## enargite-type Cu3SbS4, I at the S position (I_S) (site 3 of 3), substitution level 1/16
HSE06 results
density of states within about 0.4 eV of the Fermi level: 0.104 states/eV per atom

## BaAuGe2(100) (Cmcm), 11.8 Å thick film
TM results
density of states within about 0.2 eV of the Fermi level: 0.565 states/eV per atom

## HfPtAl(10-10) (P-62m), 18.4 Å thick film
HSE06 results
remark: doubtful: it includes the strain energy of another functional's geometry
surface energy: 2.30 J/m²

## TiTa2NbCo8 (Pmm2), neutral Co vacancy (V_Co) (site 1 of 4), 24-atom supercell, elemental reference states
SevenNet-l3i5 (machine-learned potential) results
formation energy: 1.50 eV

## InAl4As3Sb2 (C2)
PET-OMat-S (machine-learned potential) results
shear modulus (Hill average): 31.56 GPa
Young's modulus (Hill average): 79.61 GPa
Poisson's ratio (Hill average): 0.261
Vickers hardness (empirical estimate): 4.765 GPa
longitudinal speed of sound in a polycrystal: 4.799 km/s
transverse speed of sound in a polycrystal: 2.728 km/s

## HfNbTi2O8 (Pmm2), P at the O position (P_O) (site 8 of 8), substitution level 1/16
r²SCAN results
lattice constant a: 3.900 Å
lattice constant b: 3.843 Å
lattice constant c: 10.20 Å
mean distance from the doped site to its 3 nearest neighbours: 2.430 Å
change in volume per atom: 1.815 %

## ordered ZnSe0.125Te0.875 (Pmm2)
TASK results
median energy of the optical transitions: 5.877 eV

## RbK2LaBr6 (R3), Ba at the La position (Ba_La), substitution level 1/4
rev-vdW-DF2 results
net spin moment of the cell: 1.004 μB
largest spin moment on one atom: 0.152 μB

## TiNbMo2 (P4/mmm), Pb substituting for Mo, 1 in 16
HSE06 results
density of states within about 0.4 eV of the Fermi level: 0.837 states/eV per atom

## KSrCaBiO5 (Imm2)
PBEsol results
formation energy: -1.99 eV per atom

## Rb3IrO4 (I4/mmm), Cl substituting for O, 6.25% Cl
HSE06 results
theoretical widest gap near the Fermi level: 1.259 eV
theoretical gap between filled and empty levels: 1.259 eV
net spin moment of the cell: 7 μB
largest spin moment on one atom: 0.807 μB

## NiCu2Zn3 (P4/mmm)
r²SCAN results
lattice constant a: 2.665 Å
lattice constant c: 10.32 Å
density: 8.645 g/cm³
mean distance to the nearest neighbour: 2.536 Å
shortest distance between two atoms: 2.493 Å

## ordered Hf0.75Zr0.25C (Pm-3m), neutral Hf vacancy (V_Hf), 32-atom supercell, elemental reference states
r2SCAN+SOC results
remark: doubtful: the cell's symmetry or starting geometry may have kept it from a lower structure
formation energy: 9.48 eV

## Ti3MoRu2 (P4/mmm)
r²SCAN results
density of states within about 0.2 eV of the Fermi level: 0.660 states/eV per atom

## Sc4In3AlN8 (R3m), Hf at the Sc position (Hf_Sc) (site 1 of 4), 25% Hf-doped
HSE06 results
remark: doubtful: the k-mesh, or the interpolation on it, may be too coarse
theoretical widest gap near the Fermi level: 1.142 eV

## HfPdCuGa (F-43m), (110) surface, 4.4 Å film
LDA results
remark: doubtful: it includes the strain energy of another functional's geometry
surface energy: 2.04 J/m²